Computed values

When unstrained Cu3SbS4 (famatinite, I-42m) is measured, the band gap is 0.74 eV (298 K). We ran GGA-PBEsol on famatinite Cu<sub>3</sub>SbS<sub>4</sub> (+1% uniaxial strain along [001]) and found that its calculated bandgap is 0.00 eV.
When RbFeO<sub>6</sub>I (P312) (at 20 GPa) is calculated with HSE, the average volume per atom is 12.3 Å^3/atom.
When FePtPdCu (F-43m) is calculated with MACE-MPA-0 (machine-learned potential), the average volume per atom is 14.0 Å^3/atom.
When CoNi<sub>3</sub> (P4/nmm) is calculated with r²SCAN, the average volume per atom is 10.6 Å^3/atom.